First-principles data

| crystal | case | method | remark | site-averaged aa component of the Ca Born effective charge tensor [e] | average Ca Born charge Z* parallel to b [e] | ⟨Z*_cc⟩ of Ca [e] | site-averaged aa component of the Ti Born effective charge tensor [e] | average Ti Born charge Z* parallel to b [e] | ⟨Z*_cc⟩ of Ti [e] |
|---|---|---|---|---|---|---|---|---|---|
| perovskite CaTiO3/CaHfO3 (001) superlattice | 1 and 1 cation planes in turn, stress-free, space group P21, pseudocubic axes a ≤ b | PBEsol on r2SCAN+rVV10 geometries | not checked against measurements | 2.40 | 2.46 | 2.44 | 6.22 | 6.16 | 5.81 |